First-principles data

compound & symmetry & functional & result \\
\hline
InSn & P4/mmm & r²SCAN & 5p-projected electron count per Sn site in the occupied bands 2.3; centre of gravity of the occupied Sn 5p states with respect to the Fermi energy -3.12 eV \\
NpAu2Si2 & I4/mmm & r²SCAN & 6d-projected electron count per Np site in the occupied bands 2.5; centre of gravity of the occupied Np 6d states with respect to the Fermi energy -3.40 eV; 5f-projected electron count per Np site in the occupied bands 4.2; centre of gravity of the occupied Np 5f states with respect to the Fermi energy -1.02 eV; 5d-projected electron count per Au site in the occupied bands 9.6; centre of gravity of the occupied Au 5d states with respect to the Fermi energy -5.70 eV \\
Pd₃Pt₂Cu₃ & Immm & r²SCAN & 4d-projected electron count per Pd site in the occupied bands 9.4; centre of gravity of the occupied Pd 4d states with respect to the Fermi energy -2.66 eV; 5d-projected electron count per Pt site in the occupied bands 9.0; centre of gravity of the occupied Pt 5d states with respect to the Fermi energy -3.05 eV; 3d-projected electron count per Cu site in the occupied bands 9.8; centre of gravity of the occupied Cu 3d states with respect to the Fermi energy -2.11 eV \\
KAmO₃ & Pm3̄m & r²SCAN & 2p-projected electron count per O site in the occupied bands 4.6; normalized first moment of the occupied O 2p projected density of states about the VBM -2.41 eV \\
Ca₂RuP₄ & P2₁/c & r²SCAN & 4d-projected electron count per Ru site in the occupied bands 7.4; normalized first moment of the occupied Ru 4d projected density of states about the VBM -2.27 eV; 3p-projected electron count per P site in the occupied bands 3.9; normalized first moment of the occupied P 3p projected density of states about the VBM -3.28 eV \\
C14H12F2MnO6 & P21/c & r2SCAN+rVV10 & 2p-projected electron count per O site in the occupied bands 4.8; normalized first moment of the occupied O 2p projected density of states about the VBM -4.99 eV; 2p-projected electron count per F site in the occupied bands 5.0; normalized first moment of the occupied F 2p projected density of states about the VBM -6.95 eV \\
RbPbGaF₆ & P312 & r²SCAN & 4p-projected electron count per Rb site in the occupied bands 6.0; normalized first moment of the occupied Rb 4p projected density of states about the VBM -7.79 eV; 6s-projected electron count per Pb site in the occupied bands 1.9; normalized first moment of the occupied Pb 6s projected density of states about the VBM -4.27 eV; 6p-projected electron count per Pb site in the occupied bands 0.6; normalized first moment of the occupied Pb 6p projected density of states about the VBM -3.07 eV \\
Tl2TiCl5F & I4mm & r2SCAN+rVV10 & 3p-projected electron count per Cl site in the occupied bands 5.4; normalized first moment of the occupied Cl 3p projected density of states about the VBM -1.84 eV; 2p-projected electron count per F site in the occupied bands 5.5; normalized first moment of the occupied F 2p projected density of states about the VBM -4.09 eV \\
Ti₂PdAu₂ & C2/m & r²SCAN & 3d-projected electron count per Ti site in the occupied bands 2.8; centre of gravity of the occupied Ti 3d states with respect to the Fermi energy -2.06 eV; 4d-projected electron count per Pd site in the occupied bands 9.3; centre of gravity of the occupied Pd 4d states with respect to the Fermi energy -3.51 eV; 5d-projected electron count per Au site in the occupied bands 9.6; centre of gravity of the occupied Au 5d states with respect to the Fermi energy -5.31 eV \\
V₆NiGe & Pm3̄ & r²SCAN & 3d-projected electron count per V site in the occupied bands 4.0; centre of gravity of the occupied V 3d states with respect to the Fermi energy -1.71 eV; 3d-projected electron count per Ni site in the occupied bands 8.7; centre of gravity of the occupied Ni 3d states with respect to the Fermi energy -2.66 eV; 4s-projected electron count per Ge site in the occupied bands 1.3; centre of gravity of the occupied Ge 4s states with respect to the Fermi energy -9.91 eV \\
Ir₃Te₄Se₂ & C2/m & r²SCAN & 5d-projected electron count per Ir site in the occupied bands 7.9; centre of gravity of the occupied Ir 5d states with respect to the Fermi energy -3.31 eV; 5s-projected electron count per Te site in the occupied bands 1.8; centre of gravity of the occupied Te 5s states with respect to the Fermi energy -12.35 eV; 5p-projected electron count per Te site in the occupied bands 3.9; centre of gravity of the occupied Te 5p states with respect to the Fermi energy -4.33 eV \\
ScMg₂Rh₂ & Cmmm & r²SCAN & 3d-projected electron count per Sc site in the occupied bands 1.8; centre of gravity of the occupied Sc 3d states with respect to the Fermi energy -2.43 eV; 4d-projected electron count per Rh site in the occupied bands 8.7; centre of gravity of the occupied Rh 4d states with respect to the Fermi energy -2.35 eV \\
Ba₂GaUO₆ & Fm3̄m & r2SCAN+U & 5p-projected electron count per Ba site in the occupied bands 5.9; normalized first moment of the occupied Ba 5p projected density of states about the VBM -11.64 eV; 4s-projected electron count per Ga site in the occupied bands 0.6; normalized first moment of the occupied Ga 4s projected density of states about the VBM -6.58 eV; 4p-projected electron count per Ga site in the occupied bands 0.8; normalized first moment of the occupied Ga 4p projected density of states about the VBM -4.25 eV \\
P₄S₁₀ & P1̄ & r2SCAN+rVV10 & 3p-projected electron count per P site in the occupied bands 2.8; 3p-projected electron count per S site in the occupied bands 4.4; normalized first moment of the occupied S 3p projected density of states about the VBM -2.60 eV \\
ScAu₂Zn₂Ga₂ & R3̄m & r²SCAN & 4s-projected electron count per Ga site in the occupied bands 1.4; centre of gravity of the occupied Ga 4s states with respect to the Fermi energy -6.86 eV; 4p-projected electron count per Ga site in the occupied bands 2.7; centre of gravity of the occupied Ga 4p states with respect to the Fermi energy -3.51 eV \\
AlH₂Cl₃ & Cmcm & r2SCAN+rVV10 & 3p-projected electron count per Al site in the occupied bands 1.5; 1s-projected electron count per H site in the occupied bands 1.0; normalized first moment of the occupied H 1s projected density of states about the VBM -3.29 eV; 3p-projected electron count per Cl site in the occupied bands 5.4; normalized first moment of the occupied Cl 3p projected density of states about the VBM -1.83 eV \\